When TiSnO4 (I41md, no. 109) (at 300 K) is calculated with r²SCAN, the percentage contribution of four-phonon processes to the scattering of heat-carrying phonons is 28 and the percentage contribution of tunneling to thermal conductivity is 25.
When sodium peroxydisulfate (P-1, no. 2) (at 300 K) is calculated with r²SCAN, the percentage contribution of four-phonon processes to the scattering of heat-carrying phonons is 19 and the percentage contribution of tunneling to thermal conductivity is 20.
When CaAgVO4 (Pnma, no. 62) (at 300 K) is calculated with r²SCAN, the percentage contribution of four-phonon processes to the scattering of heat-carrying phonons is 13 and the percentage contribution of tunneling to thermal conductivity is 26.
We ran r²SCAN on Ca2SiF8 (C2/m) (at 300 K) and found that its percentage contribution of four-phonon processes to the scattering of heat-carrying phonons is 13.
We ran r²SCAN on VSbO5 (C2/c) (at 300 K) and found that its percentage contribution of four-phonon processes to the scattering of heat-carrying phonons is 28 and its percentage contribution of tunneling to thermal conductivity is 7.
We ran r²SCAN on KAgP2O6 (P21/c) (at 300 K) and found that its percentage contribution of four-phonon processes to the scattering of heat-carrying phonons is 10 and its percentage contribution of tunneling to thermal conductivity is 37.
We ran r²SCAN on Na2Mg(CO3)2 (R-3, no. 148) (at 300 K) and found that its percentage contribution of four-phonon processes to the scattering of heat-carrying phonons is 15 and its percentage contribution of tunneling to thermal conductivity is 13.
We ran r²SCAN on hafnium(IV) sulfate (Pnma, no. 62) (at 300 K) and found that its percentage contribution of four-phonon processes to the scattering of heat-carrying phonons is 20 and its percentage contribution of tunneling to thermal conductivity is 29.
We ran r²SCAN on Ba3SrZn2W2O12 (R3m, no. 160) (at 300 K) and found that its percentage contribution of four-phonon processes to the scattering of heat-carrying phonons is 27 and its percentage contribution of tunneling to thermal conductivity is 32.
When Zr(C2O4)(OH)2 (C2/c, no. 15) (at 300 K) is calculated with r²SCAN, the percentage contribution of four-phonon processes to the scattering of heat-carrying phonons is 10 and the percentage contribution of tunneling to thermal conductivity is 6.
When Mg3Si9B36C (R3m, no. 160) (at 300 K) is calculated with r²SCAN, the percentage contribution of four-phonon processes to the scattering of heat-carrying phonons is 34 and the percentage contribution of tunneling to thermal conductivity is 28.
When platinum(IV) sulfate (C2/m, no. 12) (at 600 K) is calculated with r²SCAN+rVV10, the percentage contribution of four-phonon processes to the scattering of heat-carrying phonons is 13 and the percentage contribution of tunneling to thermal conductivity is 8.
When Pd(SO4)2 (C2/m, no. 12) (at 600 K) is calculated with r²SCAN+rVV10, the percentage contribution of four-phonon processes to the scattering of heat-carrying phonons is 18 and the percentage contribution of tunneling to thermal conductivity is 9.
When blossite (copper(II) pyrovanadate) (at 300 K) is calculated with r²SCAN, the percentage contribution of four-phonon processes to the scattering of heat-carrying phonons is 19 and the percentage contribution of tunneling to thermal conductivity is 32.
When La2(CN2)NCl (Cmmm) (at 600 K) is calculated with r²SCAN, the percentage contribution of four-phonon processes to the scattering of heat-carrying phonons is 17 and the percentage contribution of tunneling to thermal conductivity is 21.
When CaCuP4O12 (C2/c, no. 15) (at 300 K) is calculated with r²SCAN, the percentage contribution of four-phonon processes to the scattering of heat-carrying phonons is 8 and the percentage contribution of tunneling to thermal conductivity is 24.
When TiTa(PO4)3 (R3c, no. 161) (at 300 K) is calculated with r²SCAN, the percentage contribution of four-phonon processes to the scattering of heat-carrying phonons is 17 and the percentage contribution of tunneling to thermal conductivity is 45.
When Sr2BN2Br (R-3m, no. 166) (at 300 K) is calculated with r²SCAN, the percentage contribution of four-phonon processes to the scattering of heat-carrying phonons is 15 and the percentage contribution of tunneling to thermal conductivity is 1.
When hexatitanic acid (C2/m, no. 12) (at 300 K) is calculated with r²SCAN, the percentage contribution of four-phonon processes to the scattering of heat-carrying phonons is 7 and the percentage contribution of tunneling to thermal conductivity is 10.
When ytterbium gallium garnet (Yb3Ga5O12) (at 600 K) is calculated with r²SCAN, the percentage contribution of four-phonon processes to the scattering of heat-carrying phonons is 6 and the percentage contribution of tunneling to thermal conductivity is 28.
We ran r²SCAN on RbLu(SO4)2 (P2/c, no. 13) (at 600 K) and found that its percentage contribution of four-phonon processes to the scattering of heat-carrying phonons is 16 and its percentage contribution of tunneling to thermal conductivity is 32.
When LaCu7O12 (Im-3, no. 204) (at 300 K) is calculated with r²SCAN, the percentage contribution of four-phonon processes to the scattering of heat-carrying phonons is 3 and the percentage contribution of tunneling to thermal conductivity is 3.
When Sr6Co(CN2)2N3 (P21212, no. 18) (at 300 K) is calculated with r²SCAN, the percentage contribution of four-phonon processes to the scattering of heat-carrying phonons is 8 and the percentage contribution of tunneling to thermal conductivity is 20.
When α-cristobalite silicon dioxide (P41212, no. 92) (at 300 K) is calculated with r²SCAN, the percentage contribution of four-phonon processes to the scattering of heat-carrying phonons is 8 and the percentage contribution of tunneling to thermal conductivity is 8.